DFT results

RuSi in Pm-3m, interstitial Br (Br_i), another low site, Br takes a site of Si and pushes that atom out, Br next to 8 Ru and 7 Si, host Si displaced off the lattice sites, 0.13 Å from the nearest ideal Si site; r2SCAN; Br LVM energy (lowest of 3 modes, fixed host) 20 meV; Br vibrational energy ħω (middle of three modes, frozen host lattice) 21 meV; energy of the highest of the three local vibrational modes of Br in a frozen host lattice 23 meV
Al3Ni2 in P-3m1, interstitial Br (Br_i), most stable site, Br takes a site of Ni and pushes that atom out, Br next to 7 Al, host Ni displaced off the lattice sites; r2SCAN; Br LVM energy (lowest of 3 modes, fixed host) 14 meV; Br vibrational energy ħω (middle of three modes, frozen host lattice) 15 meV; energy of the highest of the three local vibrational modes of Br in a frozen host lattice 28 meV